DFT results

monoclinic Ga4NP2As (Cm) by N12 => ΔEf -0.3 eV/atom
In4AlPAs4 (Imm2), at 4.5 GPa by GW (G₀W₀@PBE) => calculated minimum direct band gap 1.188 eV
rhombohedral Mg2Pb2SnS5 (R3m) by SOGGA (remark: doubtful: the gap is so narrow that the bands may be crossed or inverted) => calculated minimum direct band gap 0.545 eV
tetragonal silver metaborate (AgBO2) (I-42d) by r2SCAN+D4 => ΔEf -1.6 eV/atom
orthorhombic Ag3NbSe2Te2 (Cmm2) by DFT-PBEsol (remark: without LO-TO splitting) => top zone-centre optical mode 284 cm-1
monoclinic Ca6SeTeS4 (C2) by hybrid DFT (HSE06) => density 3.163 g cm⁻³, mean nearest-neighbour (NN) spacing 2.847 Å, cell parameter a 7.185 Å, lattice parameter b 12.44 Å, lattice parameter c 7.163 Å, conventional unit cell angle β 109.4 deg
rhombohedral potassium iododichloride (KICl2) (R-3m) by PET-OMat-S (machine-learned potential) (remark: without LO-TO splitting) => top zone-centre optical mode 235 cm-1
hexagonal PbGe (P63mc), fixed SnGe cell by BLYP => average DOS within approximately ±0.2 eV of the Fermi level 0.095 states/eV per atom
Mo2Al (I4/mmm) by DFT (LDA) => average DOS within approximately ±0.2 eV of the Fermi level 0.794 states/eV per atom, average Fermi velocity 3.443 10⁵ m/s
monoclinic NaCd2InSeS3 (Cm) by DFT (r2SCAN) => εs 8
orthorhombic Rb2TlI3 (Immm), -0.75% equibiaxial strain in (001) by PET-OMat-S (machine-learned potential) (remark: without LO-TO splitting) => top zone-centre optical mode 81 cm-1
rhombohedral Ba4N2HCl (R-3m) by MACE-MPA-0 (machine-learned potential) => bulk modulus 37 GPa
PbGe5 (P63mc) by DFT-PBEsol => volume per atom 26 Å³/atom
rhombohedral CdZn3SnO6 (R3m) by DFT-PBEsol (remark: without LO-TO splitting) => top zone-centre optical mode 595 cm-1
trigonal Al3PNSb (P3m1) by PET-OMAD-S (machine-learned potential) (remark: without LO-TO splitting) => top zone-centre optical mode 713 cm-1
tetragonal BaSrCu (I4mm) by hybrid DFT (HSE06) => wavenumber of the lowest-lying optical phonon at the Brillouin zone centre (negative if imaginary) 50.31 cm-1